Computed values

With HSE06, we obtain for Mn2AsP (space group Pmma) a computed band gap of 0.00 eV.
Calculations on MgPd5Al2 (space group Pbam) with r2SCAN yield a computed band gap of 0.00 eV.
With HSE06, we obtain for C2H4O2N2 (space group P21/c) a computed band gap of 4.82 eV.
With HSE06, we obtain for ScPuI4 (space group P2/m) a computed band gap of 0.24 eV.
With r2SCAN, we obtain for Ti3Rh4Zn (space group R-3m) a computed band gap of 0.00 eV.
Calculations on CaIn(PO4)2 (space group C2/m) with HSE06 yield a computed band gap of 0.00 eV.
With HSE06, we obtain for Hg2SnS2Br2 (space group P21/c) a computed band gap of 2.69 eV.
With HSE06, we obtain for C9H12N8 (space group P-1) a computed band gap of 4.00 eV.